Computed values

r2SCAN+SOC gives the (11-20) surface of PdAuCuSn2 (P3m1) (8.8 Å film) (remark: doubtful: it includes the strain energy of another functional's geometry) a surface energy σ of 0.73 J/m2.